compound  case  theory  remark  initial-state O 1s core-level shift (CLS) from the mean O binding energy in the defect-free film [eV]  initial-state contribution to the O 1s binding energy shift, referenced to the same atom with no defect present [eV]
amorphous indium gallium zinc oxide with an atomic ratio of In:Ga:Zn = 1:4:1  O atom (bonded to 1 In and 2 Ga; 2.35 Å from the defect) at interstitial H (charge -1; as a hydroxyl; nearest metals Zn at 2.7 Å, In at 2.7 Å, In at 3.1 Å, Zn at 3.2 Å and Ga at 3.3 Å)  DFT (r2SCAN)  not checked against measurements; a learned potential made the glass; metals trap two of the electrons, and in HSE06 such forms are almost never as stable as charge +1; without the cell's charged background, about 0.2 eV higher per unit of positive charge; with the core hole its sign may differ  -0.43  0.23